DFT results

Ti2CN (P-3m1), P-3m1 order with 100% unlike pairs by PET-OMat-S (machine-learned potential) => average volume per atom 9.9 A^3/atom
LiNa2PSe4 (I-4) by HSE06 hybrid DFT => calculated lowest direct bandgap 2.473 eV, hole eff. mass (directional harmonic avg.) 0.922 m_0, median optical transition energy 6.814 eV
C26H8Cl2F14N2O4 (P-1) by HSE06+D3(BJ) (remark: without LO-TO splitting) => highest phonon wavenumber at q = 0 (without LO–TO splitting) 3236 cm⁻¹
Cl6Cs2LiSb (Fm-3m) by DFT (PBEsol) => average volume per atom 28.1 A^3/atom
Bi2CdKMgNa (Pmm2) by rev-vdW-DF2 (remark: doubtful: it includes the strain energy of another functional's geometry) => formation energy from the elements -0.38 eV per atom
AlGaNa2S4 (C2) by DFT-LDA => effective mass of electrons 0.42 m_0
CaCl6Si (Fm-3m) by HSEsol+SOC => calculated band gap 3.65 eV
ilmenite-type CuO3V (R-3), +1.5% uniaxial strain along [0001] by BLYP => calculated lowest direct bandgap 0.806 eV
BaI6SrTl2 (R3), +4.5% uniaxial strain along [0001], other dimensions held by PBE0 => photon energy at which the absorption coefficient reaches 10 μm⁻¹ 5.206 eV, reflectivity at 589 nm 9.539 %, index of refraction at 589 nm 1.894, 589 nm extinction coefficient 0.000, index of refraction at 193 nm 2.204, 193 nm extinction coefficient 1.414
AuBa (Pnma) by HSE06 hybrid DFT => calculated band gap 0.00 eV
CLiN (Pmmn) by DFT-LDA => Voigt–Reuss–Hill shear modulus 25.58 GPa, Hill-averaged Young's modulus 63.13 GPa, polycrystalline Poisson's ratio ν (Hill average) 0.234, longitudinal sound velocity v_l (polycrystalline) 6.552 km s⁻¹, transverse elastic wave velocity in the polycrystal 3.862 km s⁻¹
NbTaW6 (Cmmm) by PET-OMat-S (machine-learned potential) => softest optical mode frequency at q = 0 (negative if unstable) 138.5 cm⁻¹